Simulation summary

Within RPBE//rev-vdW-DF2, the step AlCl(ad) + H(ad) → HCl(ad) + Al(ad) on the Co (0001) facet (remark: this method puts whole depositions too far uphill) is found to have a ΔrE for separately adsorbed species of 2.50 eV.
Within PBEsol + defect scattering theory, a substitutional antimony impurity (SbRu) in Ru [P6_3/mmc, hexagonal] is found to have an orientationally averaged specific residual resistivity (dilute limit) of 8.38 μΩ cm per at.%.
The reaction Mo(CO)6 → MoC6O6(NH2)* (in which the surface's Si-N bond parts, with what it took from the surface in brackets) at a full inhibitor layer of trichloro(propyl)silane (bound by Si(nPr)Cl3 + H* → SiC3H7Cl2* + HCl; 2.6 per nm²), less one molecule per cell, on a-Si3N4 with an areal density of 4.3 per nm² for NH2 and 4.3 per nm² for NH (1.16 nm² periodic slab model) was studied in ωB97M-V//r2SCAN+rVV10 (remark: not checked against measurements; from a constrained structure, not a true saddle; its edge-sharing tetrahedra may be unusually reactive; one patch of a glass that a learned potential made; the slab has a lower form), where its transition-state energy referenced to the reactants at infinite separation equals 1.65 eV, its activation barrier relative to the adsorbed state equals 2.23 eV and its inhibitor-induced shift in transition-state energy (inhibited minus uninhibited surface, each at its best site) equals 0.49 eV.
MnH(CO)3(g) dissociating to MnH(CO)2(g) and CO(g) was studied in r2SCAN-D4//ωB97X-D3(BJ) (remark: not checked against measurements; a ground state's spin is unsure), where its bond dissociation energy at 0 K equals 1.63 eV.